A Ru-on-Ta substitution (7-fold site) in Ta$_{3}$B$_{4}$ in Immm (1 in 15) was studied in HSE, where its density of states within about 0.4 eV of the Fermi energy equals 0.246 states/eV per atom. Within r2SCAN+D3(BJ), a W-on-Ge substitution in thortveitite-type scandium digermanate in C2/m (1 in 6) is found to have a total spin magnetic moment of the cell of 2 μB and a largest local magnetic moment (spin contribution) of 0.891 μB.